DFT results

According to r2SCAN, Ag10FeCu5 in I4mm (far pair) has a lattice constant a of 5.721 Å, a lattice constant c of 29.80 Å and a shortest distance between the two Fe atoms of 7.112 Å.